| Formula | Symmetry | System | Theory | Result |
|---|---|---|---|---|
| MgWO4 | Cmcm | - | LDA | hole mass (harmonic mean over directions) 1.431 m_e |
| Ti5MoAl2C4 | P3m1 | - | r2SCAN | calculated band gap 0.00 eV |
| ScZrSi2As2 | P4mm | - | PBEsol | volume 17.7 Å³ per atom |
| AlNbO4 | I41md | - | PBEsol | mean electron effective mass 1.63 electron masses |
| NaBaSF | P4/nmm | - | r²SCAN+D4 | lowest optical phonon at the zone centre (negative if imaginary) 74.04 cm⁻¹; mean electronic relative permittivity 3.454; long-wavelength refractive index (mean over directions) 1.859; birefringence (extraordinary less ordinary index) -0.065 |
| CaIn2SnO6 | R3 | under biaxial strain of +0.75% in the (10-10) plane | PBEsol | energy relative to the unstrained cell 0.993 meV/atom; mean in-plane stress, positive in tension 1.625 GPa |
| Pb2SnS2Te | P-3m1 | uniaxial strain ∥ [0001]: +2.4% | PBEsol | calculated band gap 0.00 eV |
| HfRh2Zn | Fm-3m | - | HSE06 | calculated band gap 0.00 eV |
| Fe5Si | C2/m | - | HSE06 | calculated band gap 0.00 eV |
| GaVO4 | C2/m | cell parameters taken from AlVO4 | M05-2X | calculated band gap 7.09 eV |
| Cs2LiAlF6 | P-3m1 | - | r2SCAN | static dielectric constant 7.3 |
| In2AlGaS4 | Cm | - | DD-r²SCANH | calculated smallest direct gap 2.257 eV |